| compound | symmetry | system | theory | remark | result |
|---|---|---|---|---|---|
| low quartz (silica) | - | Al_{Si}-As_{Si} complex, charge 0, atom: As with 4 O at 1.64 to 1.70 Å, part of the defect | r2SCAN meta-GGA | - | net Bader charge on As in the ground state 2.81 e |
| zinc-blende GaAs | F-43m | Li on Ga's site, charge -2, atom: As with 3 Ga at 2.40 to 2.41 Å and 1 Li at 2.42 Å, 2.4 Å from the defect | r2SCAN meta-GGA | - | net Bader charge on As in the ground state -0.77 e; change in As Bader charge relative to the perfect crystal -0.10 e |
| hexagonal gallium nitride | - | As_{N}-F_{N} complex, charge 0, atom: As with 4 Ga at 2.27 to 2.33 Å, part of the defect | r2SCAN meta-GGA | - | net Bader charge on As in the ground state -0.93 e |
| SiC | F-43m | As on C's site at the intrinsic stacking fault on (111), charge +1 | r2SCAN (VASP) | - | arsenic Bader net charge at the nearest site to the fault plane -1.9 e; d_min(As–Si) at the site closest to the fault plane 2.196 Å; off-site shift Δr(As) at the site closest to the fault 0.02 Å; arsenic Bader net charge away from the fault (bulk-like site) -1.9 e; shortest As–Si bond length far from the fault 2.192 Å; off-center displacement of As far from the fault 0.01 Å |
| bare RuAl (110) substrate | - | As atom (in AsH; bonded to H, and to 2 Ru and Al of the surface) of reacted AsH3 (split into AsH (on Al and Ru) and 2 × H (on Ru)), adsorbed at a surface density of 1.00 × 10¹⁴ per cm² | r2SCAN on r2SCAN+rVV10 geometries | other products may be lower | As Bader charge (ground state) 0.01 e; atoms-in-molecules (AIM) charge on As with the core vacancy present and its charge counted -0.26 e; change in adsorbate Bader electron population from the ground state to the core-hole state (overestimates electron transfer) 1.08 |
| 2H-aluminum nitride | - | As_{Al}, charge -2, atom: As with 3 N at 2.02 to 2.50 Å, part of the defect | r2SCAN meta-GGA | - | net Bader charge on As in the ground state 0.20 e |
| CuAu-I ordered GaInAs2 | #115 | V_{As}-V_{In} complex, In and Ga in alternate (001) planes (the real alloy is mostly random), charge 0, atom: As with 2 Ga at 2.44 to 2.46 Å and 1 In at 2.60 Å, 2.2 Å from the defect | r2SCAN meta-GGA | - | net Bader charge on As in the ground state -0.53 e; change in As Bader charge relative to the perfect crystal 0.16 e |
| Al (aluminum) | #225 | arsenic on an aluminum site at a coherent twin boundary (CTB) on (111) | r2SCAN (VASP) | - | arsenic Bader net charge at the nearest site to the fault plane -1.5 e; d_min(As–Al) at the site closest to the fault plane 2.845 Å; off-site shift Δr(As) at the site closest to the fault 0.00 Å; arsenic Bader net charge away from the fault (bulk-like site) -1.5 e; shortest As–Al bond length far from the fault 2.847 Å; off-center displacement of As far from the fault 0.00 Å |
| Co (cobalt) | #194 | (0001) cleavage through a layer of substitutional As on Co sites, 1 As per 4 primitive in-plane unit cells (planar density 4.78 × 10¹⁴ cm⁻²), electrically neutral cell, cleaved between layers initially 1.98 Å apart, As on the relaxed fracture surface | GGA-PBEsol | - | Bader charge on As -0.27 e; minimum As-Co distance 2.465 Å; height of arsenic relative to the outermost substrate atom 0.19 Å; As magnetic moment 0.06 Bohr magnetons |
| C (carbon) | #227 | arsenic on a carbon site at a coherent twin boundary (CTB) on (111), charge state +1 | r2SCAN meta-GGA | - | arsenic Bader net charge at the nearest site to the fault plane 1.69 e; shortest interatomic distance from As at the site adjacent to the fault plane (closest site) 1.766 Å; arsenic Bader net charge away from the fault (bulk-like site) 1.72 e; nearest-neighbor distance of As far from the fault 1.763 Å |